Computed values

Within DFT-r2SCAN, SrPd₆Sn₄ [No. 187] is found to have a Pd 4d electron count per atom (filled states) of 9.4, a normalized first moment of the occupied Pd 4d projected density of states about E_F of -3.28 eV, a Sn 5s electron count per atom (filled states) of 1.4, a normalized first moment of the occupied Sn 5s projected density of states about E_F of -7.84 eV, a Sn 5p electron count per atom (filled states) of 2.7 and a normalized first moment of the occupied Sn 5p projected density of states about E_F of -3.44 eV.
Within DFT-r2SCAN, ScZr₄Pt₅Sn₅ [No. 160] is found to have a Sn 5s electron count per atom (filled states) of 1.4, a normalized first moment of the occupied Sn 5s projected density of states about E_F of -7.49 eV, a Sn 5p electron count per atom (filled states) of 3.1 and a normalized first moment of the occupied Sn 5p projected density of states about E_F of -2.55 eV.